{"formula": "adsorbed Al(C2H5)F on Al-terminated RuAl(100)", "xc": "rev-vdW-DF2", "d(Al–F) in the adsorbate [Å]": 1.84}
{"formula": "Al(C2H5)F on Al-terminated γ-TiAl(110)", "xc": "rev-vdW-DF2", "d(Al–F) in the adsorbate [Å]": 1.89}